DFT results

Rh in Fm3̄m, No. 225, vacancy-trapped iodine; r2SCAN (remark: not checked against measurements; the small cell strains the interstitial, raising its energy); log10 of the vacancy concentration per host atom required to trap 50% of the I at 100 °C -104.8; log10 of the vacancy concentration per host atom required to trap 50% of the I at 400 °C -58.0; log10 of the vacancy concentration per host atom required to trap 50% of the I at 800 °C -36.3